Simulation summary

| crystal | space group | system | theory | remark | surface energy γ [J/m2] |
|---|---|---|---|---|---|
| PdAu4Ag3 | I4/mmm | (100) surface, 8.1 Å film | GGA-PBEsol | - | 1.27 |
| In$_{2}$GeSTe$_{2}$ | I4mm, #107 | (1 0 0) face, film thickness 8.4 Å | GGA-PBEsol | - | 0.23 |
| SrHOCl | P6$_{3}$mc, #186 | (11$\bar{2}$0) face, film thickness 6.2 Å | HISS | doubtful: it includes the strain energy of another functional's geometry | 0.46 |
| Tl2RuCl2Br4 | C2/m | (110) surface, 11.3 Å film | GGA-PBEsol | - | 0.06 |
| CoCrP$_{2}$ | P2$_{1}$/m, #11 | (0 0 1) face, film thickness 5.8 Å | r²SCAN+SOC | - | 1.67 |
| Cu3In2 | P-3m1 | (0001) surface, 10.8 Å film | HSE | doubtful: it includes the strain energy of another functional's geometry | 1.04 |
| LaRhNiSnAs | P4/nmm, #129 | (1 0 1) face, film thickness 11.9 Å | optB86b-vdW | doubtful: it includes the strain energy of another functional's geometry | 1.22 |
| CdAlAsSe | R3m, #160 | (11$\bar{2}$0) face, film thickness 8.2 Å | HSE | - | 0.48 |